First-principles data

Q: What does r²SCAN give for a Ga atom (bonded to 5 O; 3.81 Å from the defect) at interstitial H (charge -1; as a hydroxyl; nearest metals Ga at 2.5 Å, Zn at 2.5 Å, Ga at 2.5 Å, Ga at 2.7 Å and Ga at 2.8 Å) in amorphous Ga-Zn mixed oxide with a molar Ga-to-Zn ratio of 2:1 (remark: not checked against measurements; a learned potential made the glass; metals trap two of the electrons; without the cell's charged background, about 0.2 eV higher per unit of positive charge; with the core hole its sign may differ)?
A: The initial-state Ga 1s core-level shift (CLS) from the mean Ga binding energy in the defect-free film is -0.21 eV and the initial-state Ga 1s core-level binding energy shift relative to the same atom in the defect-free structure is -0.04 eV.

Q: What does r²SCAN give for a Ga atom (neighbours O at 1.86, 1.87 and 1.90 Å; H at 1.61 Å; nearest metal Ga at 3.18 Å; 1.61 Å from the defect) at an O vacancy holding one H (charge +1; as H on metal; the missing O was bonded to 3 In and 1 Ga; nearest metals Ga at 1.9 Å, In at 2.3 Å, In at 2.6 Å, In at 2.7 Å and Ga at 3.6 Å) in amorphous In-Ga mixed oxide with a molar In-to-Ga ratio of 1:1 (remark: not checked against measurements; a learned potential made the glass; without the cell's charged background, about 0.2 eV higher per unit of positive charge; with the core hole its sign may differ)?
A: The initial-state Ga 1s core-level shift (CLS) from the mean Ga binding energy in the defect-free film is 0.93 eV and the initial-state Ga 1s core-level binding energy shift relative to the same atom in the defect-free structure is 0.33 eV.

Task: estimate the r²SCAN result for a Ga atom (bonded to 4 O; 2.21 Å from the defect) at interstitial H (charge +1; as a hydroxyl; nearest metals Ga at 2.2 Å, Ga at 2.4 Å, Ga at 2.7 Å, Ga at 2.7 Å and Ga at 2.8 Å) in amorphous In-Ga oxide (In:Ga = 1:2) (remark: not checked against measurements; a learned potential made the glass; includes a lasting rearrangement of the glass; without the cell's charged background, about 0.2 eV higher per unit of positive charge; with the core hole its sign may differ).
Answer: initial-state Ga 1s core-level shift (CLS) from the mean Ga binding energy in the defect-free film 0.05 eV and initial-state Ga 1s core-level binding energy shift relative to the same atom in the defect-free structure -0.08 eV

Q: What does r²SCAN give for a Ga atom (bonded to 6 O; 3.51 Å from the defect) at interstitial H (charge -1; as a hydroxyl; nearest metals Ga at 2.5 Å, Ga at 2.5 Å, Ga at 2.6 Å, Ga at 2.6 Å and Ga at 3.0 Å) in amorphous In-Ga mixed oxide with a molar In-to-Ga ratio of 1:5 (remark: not checked against measurements; a learned potential made the glass; metals trap two of the electrons, and in HSE06 such forms are almost never as stable as charge +1; without the cell's charged background, about 0.2 eV higher per unit of positive charge; with the core hole its sign may differ)?
A: The initial-state Ga 1s core-level shift (CLS) from the mean Ga binding energy in the defect-free film is 0.03 eV and the initial-state Ga 1s core-level binding energy shift relative to the same atom in the defect-free structure is 0.15 eV.

Task: estimate the r²SCAN result for a Ga atom (bonded to 4 O; 2.45 Å from the defect) at interstitial H (charge -1; as a hydroxyl; nearest metals Ga at 2.4 Å, Ga at 2.5 Å, In at 2.6 Å, Ga at 2.8 Å and In at 3.2 Å) in amorphous oxide with a metal composition of In:Ga:Zn = 2:3:1 (remark: not checked against measurements; a learned potential made the glass; the structure isn't a minimum in HSE06; metals trap two of the electrons, and in HSE06 such forms are almost never as stable as charge +1; without the cell's charged background, about 0.2 eV higher per unit of positive charge; with the core hole its sign may differ).
Answer: initial-state Ga 1s core-level shift (CLS) from the mean Ga binding energy in the defect-free film 0.29 eV and initial-state Ga 1s core-level binding energy shift relative to the same atom in the defect-free structure 0.43 eV

Task: estimate the r²SCAN result for a Ga atom (neighbours O at 1.78, 1.83, 1.84 and 1.96 Å; nearest metal Ga at 2.79 Å; 3.25 Å from the defect) at an O vacancy (charge +2; the missing O was bonded to 3 Ga; nearest metals Ga at 1.9 Å, Ga at 2.1 Å, Ga at 2.4 Å, Ga at 3.3 Å and Ga at 3.3 Å) in amorphous oxide with a metal composition of In:Ga:Zn = 1:3:2 (remark: not checked against measurements; a learned potential made the glass; includes a lasting rearrangement of the glass; without the cell's charged background, about 0.2 eV higher per unit of positive charge; with the core hole its sign may differ).
Answer: initial-state Ga 1s core-level shift (CLS) from the mean Ga binding energy in the defect-free film 0.57 eV and initial-state Ga 1s core-level binding energy shift relative to the same atom in the defect-free structure 0.59 eV

Task: estimate the r²SCAN result for a Ga atom (bonded to 5 O; 3.78 Å from the defect) at an O vacancy holding one H (charge -1; as H on metal; the missing O was bonded to 3 Ga; nearest metals Ga at 1.9 Å, Ga at 2.0 Å, Ga at 2.5 Å, Ga at 2.9 Å and Zn at 3.0 Å) in amorphous Ga-Zn mixed oxide with a molar Ga-to-Zn ratio of 5:1 (remark: not checked against measurements; a learned potential made the glass; metals trap two of the electrons; includes a lasting rearrangement of the glass; without the cell's charged background, about 0.2 eV higher per unit of positive charge; with the core hole its sign may differ).
Answer: initial-state Ga 1s core-level shift (CLS) from the mean Ga binding energy in the defect-free film -0.49 eV and initial-state Ga 1s core-level binding energy shift relative to the same atom in the defect-free structure -0.14 eV

Task: estimate the r²SCAN result for a Ga atom (neighbours O at 1.82, 1.95 and 1.98 Å; H at 1.56 Å; nearest metal Zn at 3.08 Å; 1.56 Å from the defect) at an O vacancy holding one H (charge -1; as H on metal; the missing O was bonded to 3 Ga; nearest metals Ga at 1.7 Å, Ga at 2.0 Å, Ga at 2.2 Å, Ga at 3.0 Å and Zn at 3.3 Å) in melt-quenched amorphous InGaZnO4 (quench rate 3 K/ps) (remark: not checked against measurements; a learned potential made the glass; metals trap two of the electrons, and in HSE06 such forms are almost never as stable as charge +1; without the cell's charged background, about 0.2 eV higher per unit of positive charge; with the core hole its sign may differ).
Answer: initial-state Ga 1s core-level shift (CLS) from the mean Ga binding energy in the defect-free film -0.17 eV and initial-state Ga 1s core-level binding energy shift relative to the same atom in the defect-free structure -0.26 eV

Task: estimate the r²SCAN result for a Ga atom (bonded to 5 O; 2.59 Å from the defect) at interstitial H (charge -1; as a hydroxyl; nearest metals Ga at 2.4 Å, Ga at 2.4 Å, Ga at 2.6 Å, Ga at 2.6 Å and Ga at 2.6 Å) in amorphous Ga2O3 (remark: not checked against measurements; a learned potential made the glass; metals trap two of the electrons; includes a lasting rearrangement of the glass; without the cell's charged background, about 0.2 eV higher per unit of positive charge; with the core hole its sign may differ).
Answer: initial-state Ga 1s core-level shift (CLS) from the mean Ga binding energy in the defect-free film 0.14 eV and initial-state Ga 1s core-level binding energy shift relative to the same atom in the defect-free structure 0.07 eV

Task: estimate the r²SCAN result for a Ga atom (bonded to 5 O; to 6 O without the defect; 3.79 Å from the defect) at an O vacancy holding one H (charge +1; as H on metal; the missing O was bonded to 1 In, 1 Ga and 1 Zn; nearest metals Ga at 1.9 Å, In at 2.2 Å, Zn at 2.2 Å, Ga at 3.4 Å and Ga at 3.6 Å) in amorphous oxide with a metal composition of In:Ga:Zn = 1:4:1 (remark: not checked against measurements; a learned potential made the glass; without the cell's charged background, about 0.2 eV higher per unit of positive charge; with the core hole its sign may differ).
Answer: initial-state Ga 1s core-level shift (CLS) from the mean Ga binding energy in the defect-free film 0.49 eV and initial-state Ga 1s core-level binding energy shift relative to the same atom in the defect-free structure 0.17 eV

Q: What does r²SCAN give for a Ga atom (bonded to 4 O; to 5 O without the defect; 2.42 Å from the defect) at an O vacancy (charge 0; the missing O was bonded to 1 Ga and 2 Zn; nearest metals Zn at 1.6 Å, Zn at 1.6 Å, Ga at 2.4 Å, Zn at 2.7 Å and Zn at 2.8 Å) in amorphous Ga-Zn mixed oxide with a molar Ga-to-Zn ratio of 1:5 (remark: not checked against measurements; a learned potential made the glass; with the core hole its sign may differ)?
A: The initial-state Ga 1s core-level shift (CLS) from the mean Ga binding energy in the defect-free film is 0.48 eV and the initial-state Ga 1s core-level binding energy shift relative to the same atom in the defect-free structure is 0.40 eV.

Task: estimate the r²SCAN result for a Ga atom (bonded to 4 O; 3.19 Å from the defect) at an O vacancy (charge +2; the missing O was bonded to 1 In and 2 Ga; nearest metals In at 2.2 Å, Ga at 2.4 Å, Ga at 3.2 Å, In at 3.7 Å and Ga at 3.8 Å) in amorphous oxide with a metal composition of In:Ga:Zn = 3:2:1 (remark: not checked against measurements; a learned potential made the glass; without the cell's charged background, about 0.2 eV higher per unit of positive charge; with the core hole its sign may differ).
Answer: initial-state Ga 1s core-level shift (CLS) from the mean Ga binding energy in the defect-free film -0.39 eV and initial-state Ga 1s core-level binding energy shift relative to the same atom in the defect-free structure 0.00 eV

Q: What does r²SCAN give for a Ga atom (bonded to 4 O; 3.92 Å from the defect) at an O vacancy with one H 2.5 Å away (charge -1; as H on metal; the missing O was bonded to 1 Ga and 2 Zn; the metals nearest to the vacant site are Ga at 1.6 Å, Zn at 1.7 Å, Zn at 2.2 Å, Ga at 2.9 Å and Ga at 3.3 Å) in amorphous Ga-Zn oxide (Ga:Zn = 1:1) (remark: not checked against measurements; a learned potential made the glass; metals trap two of the electrons; without the cell's charged background, about 0.2 eV higher per unit of positive charge; with the core hole its sign may differ)?
A: The initial-state Ga 1s core-level shift (CLS) from the mean Ga binding energy in the defect-free film is -0.33 eV and the initial-state Ga 1s core-level binding energy shift relative to the same atom in the defect-free structure is -0.12 eV.